Calculated properties

Crystal  Case  Theory  Remark  Result
HF₂⁻-induced Si–H bond rupture in Si(SiH₃)₃-H (a molecular model of silicon) in aqueous media  with 4 extra explicit water molecules and 1 M etchant, via an associative route  ωB97M-V/SMD//B3LYP-D4  this method missed its lab check; the change with temperature is unreliable  Gibbs energy barrier at 80 °C (largest rise from the reactants or any minimum reached first) 94.3 kJ/mol; log10 of the Eyring rate per bond in s⁻¹ (80 °C, 1 mol/L of etchant) -1.1
reaction of H₃O⁺(aq) with the GeO₂ model cluster Ge(OH)₃-OGe(OH)₃ that hydrolyzes the Ge–O bond  with 6 extra explicit water molecules and 1 M etchant, via an associative route  ωB97M-V/SMD//B3LYP-D4  this method missed its lab check; the change with temperature is unreliable; probably too high, as the hydronium must stay beside the bond  Gibbs energy barrier at 80 °C (largest rise from the reactants or any minimum reached first) 54.7 kJ/mol; log10 of the Eyring rate per bond in s⁻¹ (80 °C, 1 mol/L of etchant) 4.8; Gibbs energy barrier at 160 °C (largest rise from the reactants or any minimum reached first) 73.7 kJ/mol; log10 of the Eyring rate per bond in s⁻¹ (160 °C, 1 mol/L of etchant) 4.1
Si–Si bond cleavage by aqueous NH₂O⁻ at the (100)-like Si(OH)F-Si edge site of the H-terminated Si10 cage cluster  with 3 extra explicit water molecules and 1 M etchant, via an associative route  ωB97M-V/SMD//B3LYP-D4  this method missed its lab check; the change with temperature is unreliable  Gibbs energy barrier at 80 °C (largest rise from the reactants or any minimum reached first) 23.8 kJ/mol; log10 of the Eyring rate per bond in s⁻¹ (80 °C, 1 mol/L of etchant) 9.4
the aqueous cleavage of the B-O bond of B(OH)2-OSi(OH)3 (a cluster model of borosilicate glass) by HF2⁻  6 further explicit waters, etchant at 1 mol/L, associative path  ωB97M-V/SMD//B3LYP-D4  this method missed its lab check; the change with temperature is unreliable  Gibbs energy barrier at 80 °C (largest rise from the reactants or any minimum reached first) 44.8 kJ/mol; log10 of the Eyring rate per bond in s⁻¹ (80 °C, 1 mol/L of etchant) 6.2
aqueous cleavage of the Si-H bond of Si(OSiH3)(SiH3)2-H (a cluster model of silicon's native oxide) by HF with H3O⁺  reactants plus 3 explicit H2O, preformed etchant complex conc. 1 M, associative mechanism  ωB97M-V/SMD//B3LYP-D4  this method missed its lab check; the change with temperature is unreliable  Gibbs energy barrier at 80 °C (largest rise from the reactants or any minimum reached first) 92.7 kJ/mol; log10 of the Eyring rate per bond in s⁻¹ (80 °C, 1 mol/L of preassociated etchant) -0.8
aqueous-phase oxidation of Si(GeH₃)₂F-GeH₃ (a cluster representing SiGe) at the Si-Ge bond by the HO₂⁻ ion  1 M etchant, +3 explicit H2O, multi-step oxidation  ωB97M-V/SMD//B3LYP-D4  this method missed its lab check; the change with temperature is unreliable; another of the molecules may react from a side branch more easily; ωB97M-V's barriers for Ge and SiGe are far above those from measured etch rates  Gibbs energy barrier at 80 °C (largest rise from the reactants or any minimum reached first) 34.7 kJ/mol; log10 of the Eyring rate per bond in s⁻¹ (80 °C, 1 mol/L of etchant) 7.7
Si–Si scission by aqueous N(CH₃)₄⁺/OH⁻ in SiF₃-SiH₃ (Si cluster model)  reactants plus 3 explicit H2O, preformed etchant complex conc. 1 M, associative mechanism  ωB97M-V/SMD//B3LYP-D4  this method missed its lab check; the change with temperature is unreliable  Gibbs energy barrier at 80 °C (largest rise from the reactants or any minimum reached first) 75.9 kJ/mol; log10 of the Eyring rate per bond in s⁻¹ (80 °C, 1 mol/L of preassociated etchant) 1.6